In5Sn3 (space group P4/mmm), neutral In vacancy (site 3 of 3), 32-atom cell
functional: DFT-r2SCAN
remark: doubtful
density of states within about 0.4 eV of the Fermi level: 0.453 states/eV per atom

TaRu2Rh (space group P4/mmm)
functional: r2SCAN+SOC
density of states within about 0.4 eV of the Fermi level: 0.904 states/eV per atom

Ta2Mn3Ge (space group P63/mmc), neutral Ta vacancy, 36-atom cell
functional: DFT-PBEsol
density of states within about 0.4 eV of the Fermi level: 1.050 states/eV per atom
spin polarisation near the Fermi level: 38.26 %
net spin moment of the cell: 13.41 μB
largest spin moment on one atom: 1.133 μB

ScPt9Sn2 (space group P4/mmm)
functional: mBEEF
density of states within about 0.4 eV of the Fermi level: 0.448 states/eV per atom

hexagonal Ti2RhGa3 (space group #194), substitutional lead impurity at the gallium site (11-fold site), sublattice concentration 1/18
functional: DFT-PBEsol
density of states within about 0.4 eV of the Fermi level: 0.595 states/eV per atom

hexagonal ZrNbAlC (space group #186), substitutional gallium impurity at the aluminum site, sublattice concentration 1/8
functional: DFT-r2SCAN
density of states within about 0.4 eV of the Fermi level: 0.335 states/eV per atom

orthorhombic BaGa2Ge2 (space group #63), neutral missing barium atom, calculated in a cell of 30 atoms
functional: DFT-r2SCAN
density of states within about 0.4 eV of the Fermi level: 0.210 states/eV per atom

monoclinic TiMo3Te8 (space group #8)
functional: r2SCAN+rVV10
density of states within about 0.4 eV of the Fermi level: 0.429 states/eV per atom

rhombohedral Zr3Ag3S8 (space group #166), substitutional hafnium impurity at the zirconium site, sublattice concentration 1/6
functional: DFT-r2SCAN
remark: doubtful: the cells may differ in a second way, such as a distortion that only some of them made, so their differences needn't come from the stated change
density of states within about 0.4 eV of the Fermi level: 0.253 states/eV per atom

monoclinic Ti3Nb3Ge4 (space group #5), substitutional gallium impurity at the germanium site (site 2 of 3), sublattice concentration 1/12
functional: HISS
density of states within about 0.4 eV of the Fermi level: 0.298 states/eV per atom

ScFeIn5 (space group Pmmm)
functional: DFT-r2SCAN
density of states within about 0.4 eV of the Fermi level: 0.392 states/eV per atom
largest spin moment on one atom: 2.544 μB

tetragonal RuNbO4 (space group #113), substitutional nitrogen impurity at the oxygen site (next to 1 Nb and 2 Ru), sublattice concentration 1/16
functional: MS1
density of states within about 0.4 eV of the Fermi level: 0.300 states/eV per atom

tetragonal Ti2C (space group #141), substitutional sodium impurity at the titanium site, sublattice concentration 1/16
functional: HISS
density of states within about 0.4 eV of the Fermi level: 0.395 states/eV per atom

monoclinic NbMo3WAl (space group #8)
functional: DFT-HSE06
density of states within about 0.4 eV of the Fermi level: 0.503 states/eV per atom
energy of mixing from Mo4WAl and Nb4WAl in the C2/m structure: -5.063 meV/atom

tetragonal MoCuAl4 (space group #139)
functional: DFT (LDA)
density of states within about 0.4 eV of the Fermi level: 0.181 states/eV per atom

D03 Fe3Ga (space group Fm-3m)
functional: TASK
density of states within about 0.4 eV of the Fermi level: 0.676 states/eV per atom
spin polarisation near the Fermi level: -59.46 %
largest spin moment on one atom: 2.820 μB
expt.: ordered moment 1.5 μB (for Fe, 298 K, site A)

Nb4MnMo (space group P2/m)
functional: optPBE-vdW
density of states within about 0.4 eV of the Fermi level: 0.716 states/eV per atom

Ba2Pt8As (space group Cm), Sr substituting for Ba, 1 in 6
functional: DFT-PBEsol
density of states within about 0.4 eV of the Fermi level: 0.520 states/eV per atom

SrCu2O3 (space group Cmmm)
functional: DFT (LDA)
density of states within about 0.4 eV of the Fermi level: 0.310 states/eV per atom

triclinic Pt5S4Se3Te3 (space group #1), neutral missing platinum atom (next to 2 S, 2 Se and 2 Te), calculated in a cell of 30 atoms
functional: r2SCAN+D3(BJ)-ATM+SOC
remark: doubtful: the cell, or its vacuum, may be too small for this result
density of states within about 0.4 eV of the Fermi level: 0.212 states/eV per atom

tetragonal HfPd9Zn2 (space group #123), substitutional magnesium impurity at the zinc site, sublattice concentration 1/4
functional: DFT-HSE06
density of states within about 0.4 eV of the Fermi level: 0.574 states/eV per atom

9R-BaRuO3 (space group R-3m), As substituting for O (site 1 of 2), 1 in 18
functional: DFT-PBEsol
density of states within about 0.4 eV of the Fermi level: 0.603 states/eV per atom

orthorhombic NbRhAs2 (space group #62), substitutional gold impurity at the rhodium site, sublattice concentration 1/8
functional: DFT-PBEsol
density of states within about 0.4 eV of the Fermi level: 0.390 states/eV per atom

trigonal TaPtSSe3 (space group #156)
functional: AM05
density of states within about 0.4 eV of the Fermi level: 0.340 states/eV per atom

trigonal Mg6La2Si3 (space group #157)
functional: rSCAN
density of states within about 0.4 eV of the Fermi level: 0.194 states/eV per atom

tetragonal BaIr2BAs (space group #107), substitutional germanium impurity at the arsenic site, sublattice concentration 1/5
functional: DFT-PBEsol
density of states within about 0.4 eV of the Fermi level: 0.349 states/eV per atom

hexagonal NiAg2Al3 (space group #187), neutral missing aluminum atom (3-fold site), calculated in a cell of 24 atoms
functional: rSCAN
density of states within about 0.4 eV of the Fermi level: 0.334 states/eV per atom

ScInSe2 (space group R3m), As substituting for Se (site 1 of 2), 1 in 26
functional: DFT-PBEsol
density of states within about 0.4 eV of the Fermi level: 0.091 states/eV per atom

tetragonal RbIn4 (space group #139), neutral indium-on-rubidium antisite, calculated in a cell of 25 atoms
functional: DFT-r2SCAN
density of states within about 0.4 eV of the Fermi level: 0.351 states/eV per atom

Sn2Ge5Si (space group Cm)
functional: DFT-PBEsol
remark: doubtful: it relaxed to a cell whose proportions differ from the given one's by over 8%
density of states within about 0.4 eV of the Fermi level: 0.075 states/eV per atom

monoclinic Y6Ge2BiTe3 (space group #12)
functional: DFT-r2SCAN
density of states within about 0.4 eV of the Fermi level: 0.231 states/eV per atom

trigonal Mg2Ge (space group #157), neutral missing germanium atom (site 2 of 2), calculated in a cell of 27 atoms
functional: DFT-r2SCAN
density of states within about 0.4 eV of the Fermi level: 0.247 states/eV per atom